Computed values

Crystal	Theory	TS Zr···Br distance (bond cleavage) [Å]	ν‡ (magnitude of the imaginary frequency, fixed slab) [cm⁻¹]	q_ads(TS), net Bader charge [e]	Zero-point energy contribution to the forward activation barrier [eV]
reaction ZrBr3* → ZrBr2* + Br* on Al-terminated D023-ZrAl3(110)	rev-vdW-DF2	3.41	46	-0.84	-0.01